Calculated properties

Q: What does r2SCAN+rVV10 give for O on N's site beside O on N's site in free-standing monolayer h-BN (remark: depends on the cell's size; a lower bound, as the guest's own compounds aren't counted; not checked against measurements)?
A: The formation energy when neutral (B-rich, with O from O2 gas) is -4.55 eV and the formation energy when neutral (N-rich, with O from O2 gas) is 0.83 eV.

Q: What does r2SCAN+rVV10//rev-vdW-DF2 give for the AlH3(N(CH3)3) surface species on Pt(111) (remark: the same calculation in rev-vdW-DF2 missed its lab check)?
A: The adsorption energy (negative if bound) is -0.62 eV and the formation energy (against Al(s), CH4(g), NH3(g) and H2(g)) is 2.31 eV.

Task: estimate the PBEsol on r2SCAN geometries result for vacancy-assisted silicon migration in W (space group Pm-3n) (on the W sublattice, in a pair with one W vacancy) (remark: the same calculation in r2SCAN missed its lab check on differences between solutes).
Answer: activation energy of diffusion with equilibrium vacancies 6.08 eV and activation energy of diffusion at a fixed vacancy concentration 2.33 eV

Task: estimate the hybrid DFT (HSE06) result for a complex of silicon-site phosphorus and silicon-site boron in sinoite (Si2N2O) (charge +1, spin 1/2, about C1 symmetry, nucleus: O with 2 Si at 1.61 to 1.65 Å, 2.69 Å from the atom with the most spin) (remark: not fully relaxed).
Answer: net p spin on the atom (in its PAW sphere) 0.020 electrons

Q: What does r2SCAN molecular dynamics give for the recoil ejection of F from the surface of AlN(0001), with three F for every four top Al atoms (kick along the outward normal to the F atom, which has 2 F-Al bonds to the surface and lies 0.49 Å below the highest atom, 1.00 nm² cell at 0 K) (remark: not checked against measurements; the fragment may still share charge with the slab where its flight was stopped; from the kinematics of one elastic head-on hit from behind, so not a sputtering threshold)?
A: The minimum He ion energy to give the threshold recoil is 13.7 eV, the minimum Ne ion energy to give the threshold recoil is 7.87 eV, the minimum Ar ion energy to give the threshold recoil is 9.00 eV, the minimum Kr ion energy to give the threshold recoil is 13.0 eV, the minimum Xe ion energy to give the threshold recoil is 17.8 eV and the minimum electron energy to give the threshold recoil is 64.0 keV.

Task: estimate the DFT (r2SCAN) result for hafnium-site iron in ordered Hf0.5Zr0.5O2 (space group Pc) (overall spin moment 4 μB when the defect charge is +2, 5 μB when it is +1, metastable arrangement when it is +2) (remark: the same atoms are lower as another defect; may be a broken-symmetry spin state; the spin is unsure; a lower electronic state was found; from an extrapolated curve; such values missed their lab check).
Answer: relaxation energy (charge +2, from the geometry of charge +1) 1.04 eV and Huang Rhys factor (charge +2, from the geometry of charge +1) 24

Task: estimate the LAK on r2SCAN geometries result for an O atom (bonded to 1 In, 1 Ga and 1 Zn; 3.22 Å from the defect) at an O vacancy holding one H (charge +1; as H on metal; the missing O was bonded to 1 In, 1 Ga and 1 Zn; nearest metals Ga at 1.9 Å, In at 2.1 Å, Zn at 2.2 Å, Ga at 3.5 Å and Zn at 3.6 Å) in amorphous In-Ga-Zn oxide (In:Ga:Zn = 1:4:1) (remark: such values missed their lab check; a learned potential made the glass).
Answer: quadrupole coupling C_Q of ¹⁷O 4.79 MHz

Q: What does hybrid DFT (HSE06) give for a complex of nitrogen-site sulfur and gallium-site manganese in wurtzite GaN (charge 0, spin 5/2, about Cs symmetry, nucleus: S with 3 Ga at 2.23 to 2.25 Å and 1 Mn at 2.33 Å, part of the defect, 2.33 Å from the atom with the most spin)?
A: The quadrupole coupling eQVzz/h of ³³S is 7.87 MHz, the field-gradient asymmetry η is 0.05, the net spin on the atom (in its Voronoi cell) is 0.071 electrons, the net s spin on the atom (in its PAW sphere) is 0.005 electrons, the net p spin on the atom (in its PAW sphere) is 0.015 electrons and the net d spin on the atom (in its PAW sphere) is 0.010 electrons.

Task: estimate the r2SCAN+rVV10 result for the reaction O-H* + SbCl3 → O-SbCl2* + HCl (first ligand exchange) on hydroxylated (101) surface of α-cristobalite SiO2, 4.9 OH nm⁻², all single silanols (in-plane supercell area 1.63 nm²).
Answer: zero-point correction to the activation barrier (from the adsorbed state) 0.01 eV, zero-point correction to the transition-state energy (relative to the separated reactants) 0.01 eV, zero-point correction to the adsorption energy before reaction 0.01 eV and zero-point correction to the reaction energy (from the separated reactants to the separated products) -0.12 eV

Task: estimate the r2SCAN+rVV10//rev-vdW-DF2 result for the reaction Ti(CH2)Cl3* → TiCl3* + CH2* on Si/Ti-terminated C54-TiSi2(131) (axes a < b < c) (remark: this method puts whole depositions too far uphill).
Answer: reaction energy (each species adsorbed separately) -0.63 eV

Q: What does PBEsol on HSE06 geometries give for a complex of lanthanum-site hafnium and lanthanum-site hafnium in A-type La2O3 (charge -1, spin 1/2, about C1 symmetry, nucleus: O with 4 La at 2.32 to 2.39 Å, 4.5 Å from the atom with the most spin) (remark: this charge is never the stable one; the cell is far too small for this state)?
A: The isotropic ¹⁷O hyperfine coupling a is -0.43 MHz, the axial ¹⁷O hyperfine coupling b (A∥ = a + 2b) is -2.72 MHz, the quadrupole coupling eQVzz/h of ¹⁷O is 0.68 MHz and the net spin on the atom (in its Voronoi cell) is 0.058 electrons.

Q: What does HSE06 on r2SCAN geometries give for an O atom (bonded to 3 In and 1 Ga; 3.13 Å from the defect) at interstitial H (charge +1; as a hydroxyl; nearest metals In at 2.5 Å, In at 2.5 Å, In at 2.6 Å, In at 2.9 Å and Ga at 3.0 Å) in amorphous In-Ga oxide (In:Ga = 2:1) (remark: such values missed their lab check; a learned potential made the glass)?
A: The quadrupole coupling C_Q of ¹⁷O is 2.21 MHz.

Q: What does DFT (r2SCAN) give for a Ga atom (bonded to 5 O; 3.99 Å from the defect) at an O vacancy (charge 0; the missing O was bonded to 3 Ga; nearest metals Ga at 1.4 Å, Ga at 1.5 Å, Ga at 2.3 Å, Ga at 3.3 Å and Ga at 3.3 Å) in amorphous Ga2O3 (remark: not checked against measurements; a learned potential made the glass; with the core hole its sign may differ)?
A: The initial-state Ga 1s binding-energy shift (relative to its element's mean in the defect-free film) is -0.04 eV and the initial-state Ga 1s binding-energy shift (relative to the same atom without the defect) is -0.06 eV.

Q: What does PBEsol at r2SCAN's lattice give for a complex of oxygen-site nitrogen and hafnium-site magnesium in ferroelectric orthorhombic HfO2 (charge state +3, 3-fold coordinated O site, C1 symmetry)?
A: The mean distance from N to 2 O neighbours (for the defect's N) is 1.272 Å.

Task: estimate the HSE06 on r2SCAN geometries result for an extra Co atom in amorphous GeSe (Fermi level at mid-gap) (remark: not checked against measurements; a learned potential made the glass; an electronic state is unsure).
Answer: most stable charge state 0.00 e

Q: What does DFT (r2SCAN) give for an O atom (neighbours Zn at 1.92 Å (which has 4 O), Zn at 1.93 Å (4 O), In at 2.06 Å (5 O), Zn at 2.32 Å (4 O); 3.52 Å from the defect) at an O vacancy (charge +2; the missing O was bonded to 2 In and 1 Zn; nearest metals In at 2.4 Å, In at 2.4 Å, Zn at 2.7 Å, Zn at 3.0 Å and Zn at 3.4 Å) in a-In-Zn-O (cation ratio In:Zn = 1:3) (remark: such values missed their lab check; a learned potential made the glass)?
A: The quadrupole coupling C_Q of ¹⁷O is 2.42 MHz and the field-gradient asymmetry η is 0.72.

Q: What does r2SCAN-D4/SMD//B3LYP-D4 give for Si-H oxidation at an edge SiH-H site of an H-terminated Si₁₀ cluster model of Si(100), by aqueous H2O2/NH3 (3 more explicit waters, c(etchant) = 1 mol/L, etchant preassembled, oxidation in multiple steps) (remark: this method missed its lab check; the change with temperature is unreliable)?
A: The log10 of the Eyring rate per bond in s⁻¹ (80 °C, 1 mol/L of preassociated etchant) is 2.3.

Task: estimate the r2SCAN+rVV10 result for a surface Zr atom (bonded to 6 O, and to O of the adsorbate; 1.4 Å below the adsorbate-free surface's top heavy atom; one of 2 alike) beside reacted dicobalt hexacarbonyl tert-butylacetylene (rearranged) on bare monoclinic ZrO2(-111) (coverage 0.75 per nm²) (remark: other products may be lower).
Answer: shortest bond length Zr-O 2.05 Å, longest bond length Zr-O 2.16 Å and bond length Zr-O (to the adsorbate) 2.55 Å

Q: What does LC-ωPBE-D3(BJ)/SMD//B3LYP-D4 give for the aqueous cleavage of the Si-O bond of Si(OSiH3)(OH)2-OSiH3 (a cluster model of SiO2) by water (6 further explicit waters, in pure water, associative path) (remark: this method missed its lab check)?
A: The Gibbs energy of the reactant complex relative to the separated reactants (25 °C) is 11.9 kJ/mol, the Gibbs energy of the first intermediate relative to the separated reactants (adduct, 25 °C) is 72.1 kJ/mol, the Gibbs energy of the second transition state relative to the separated reactants (H transfer, 25 °C) is 74.3 kJ/mol, the Gibbs energy of the second intermediate relative to the separated reactants (adduct, 25 °C) is 68.1 kJ/mol and the Gibbs energy of the product complex relative to the separated reactants (25 °C) is 25.2 kJ/mol.

Task: estimate the CCSD(T)//ωB97X-D3(BJ) result for SiF3CH3 + Al(CH3)3 → SiF2(CH3)2 + Al(CH3)2F (gas-phase ligand exchange) (remark: not checked against measurements).
Answer: activation enthalpy at 298 K (from separated reactants, singlet path) 56.0 kJ/mol

Q: What does RPBE give for one Ni adatom on O/Mo(110) (θ_O = 0.5 ML, 2×1 order, O in threefold hollows) (including reactions with the surface) (remark: the same calculation in r2SCAN+rVV10 missed its lab check; it reacts with the surface, and a lower structure may well be missing)?
A: The binding energy against the free atom (positive if bound) is 3.16 eV.

Task: estimate the DFT (r2SCAN) result for interstitial F atom in a stack of amorphous HfO2 and amorphous SiO2 contacted on both sides by TiN(001) electrodes, with 1.7 additional O atoms per square nanometre (11.1 Å from the electrode's outer plane at interface 1 (with the amorphous HfO2) and 1.1 Å from the boundary between the oxides, in the amorphous HfO2, 8.6×10¹³ per cm²) (remark: one site in one model; includes a wider rearrangement of the stack; only one void was searched; not checked against measurements).
Answer: formation energy at the electrode's Fermi level (against F2 molecules) -4.25 eV

Q: What does TASK on r2SCAN geometries give for GaP (F-43m) with Sn on 6.25% of the Ga sites (1.5×10²¹ cm⁻³) (periodic array of neutral dopants, at the undoped r2SCAN lattice, no spin-orbit coupling) (remark: the same calculation in HSE06 missed its lab check; the sampled k-points may miss some valleys)?
A: The Fermi level above the valence band edge is 2.514 eV.

Q: What does r2SCAN+rVV10 give for the ligand transfer F* + AlCl(CH3)2 → CH3* + AlFCl(CH3), which hands CH3 to a top La atom (originally bonded to 9 F; already with 1 CH3 in place of as many F) on LaF3(0001) (1.33 nm² slab cell) (remark: this method missed its lab check on barriers; a higher saddle may lie on the way; a lower path may exist)?
A: The activation barrier (from the adsorbed state) is 2.11 eV, the transition-state energy (relative to the separated reactants) is 0.21 eV and the reverse barrier (from the adsorbed products) is 0.55 eV.

Task: estimate the rev-vdW-DF2 with HSE06 band edges result for gallium-site rhenium in cubic GaP (chemical potentials referenced to the elemental phases) (remark: not checked against measurements).
Answer: formation energy with Fermi level in mid gap 2.41 eV and most stable charge with Fermi level in mid gap 0.00 e

Q: What does r2SCAN+rVV10 give for InMe3 adsorbed on Ge(110), with one H on each top Ge atom (molecularly adsorbed at 0.74 per nm²)?
A: The net Bader charge on the adsorbate is -0.05 e and the vacuum level shift on adsorption is 0.18 eV.

Q: What does r2SCAN+rVV10 with HSE06 band edges give for molybdenum-site boron in 2H-MoTe2 (remark: a charge may not be stable; this method missed its lab check)?
A: The highest stable charge is 1 e.

Q: What does r2SCAN ΔSCF on r2SCAN+rVV10 geometries give for a Br atom (bonded to Hf, and to 3 Co of the surface; one of 2 alike) of intact adsorbed HfBr4 on clean Co(0001) surface (surface coverage 1.19 nm⁻²) (remark: its lab check passed, but had no case like this)?
A: The core-level Br 3d5/2 binding energy (from the Fermi level, calibrated to one measured line) is 69.42 eV.

Task: estimate the LAK ΔSCF on r2SCAN geometries result for a Zn atom (with a share of the trapped electrons; neighbours O at 1.90, 2.03 and 2.09 Å; nearest metal Zn at 2.43 Å; 2.95 Å from the defect) at interstitial H (charge -1; as a hydroxyl; nearest metals Zn at 2.5 Å, Zn at 2.5 Å, In at 2.7 Å, In at 2.9 Å and Zn at 3.0 Å) in a-In-Zn-O (cation ratio In:Zn = 1:2) (remark: not checked against measurements; a learned potential made the glass; it may ionize in a larger cell; metals trap two of the electrons, and in HSE06 such forms are almost never as stable as charge +1; includes a lasting rearrangement of the glass; without the cell's charged background, about 0.2 eV higher per unit of positive charge).
Answer: core-level Zn 2p binding-energy shift (relative to its element's mean in the defect-free film) -0.08 eV

Task: estimate the RPBE//rev-vdW-DF2 result for SiH3 adsorbed on the Co/Si-terminated (100) surface of CoSi at an acetylacetonate precoverage of 2.6 nm⁻² (1.56 nm² cell, acac: acetylacetonate) (remark: the same calculation in rev-vdW-DF2 missed its lab check on clean surfaces; the clean surface's cell may differ in width).
Answer: change in adsorption energy from the clean surface (positive if weaker) 0.88 eV

Task: estimate the DFT-PBEsol result for the F adatom on the (111) surface of Rh (space group Fm-3m) (vicinal (332) face without reconstruction, 12.3 Å terraces separated by close-packed B ledges (triangular microfacets), one fluorine atom per 8.0 Å of ledge, F sitting at the centre of the terrace and bonding to 2 of its Rh atoms) (remark: not checked against measurements; on a coarse k-mesh; may be a saddle).
Answer: energy above its best site in the terrace's middle 0.20 eV

Q: What does harmonic transition-state theory on rev-vdW-DF2 give for the reaction Cu(P(CH3)3)(acac)* → Cu(acac)* + P(CH3)3* on Al-terminated θ-CuAl2(001) precovered with 5.5 CH3 per nm² (1.83 nm² cell, acac: acetylacetonate) (remark: this method missed its lab check on clean surfaces' barriers; the surface itself rearranges; the layer rearranges into a higher form than its reference, and a lower one may exist; it may split as it lands; the saddle has no imaginary mode on a rigid slab; may be too fast, as any rise to the separated fragments isn't counted; further bonds break past the saddle)?
A: The log10 of the forward rate constant in s⁻¹ (200 °C) is -4.7, the log10 of the forward rate constant in s⁻¹ (300 °C) is -1.9 and the log10 of the forward rate constant in s⁻¹ (400 °C) is 0.1.